Calculated properties

Formula & System & Functional & Remark & Spin density integrated over the atom's Voronoi cell [electrons] & net s-electron spin within the atom's projector augmented-wave sphere [electrons] & Integrated p spin density inside the atomic PAW sphere [electrons] & d-orbital spin population in the atom's PAW sphere [electrons] \\
\hline
c-Si & germanium–vacancy pair (GeSi–VSi), charge -1, spin 3/2, about C3v symmetry, nucleus: Si with 3 Si at 2.36 to 2.37 Å, with the most spin, mean of 3 alike & HSE06 hybrid DFT & the ground state is unsure & 0.457 & 0.052 & 0.141 & 0.001 \\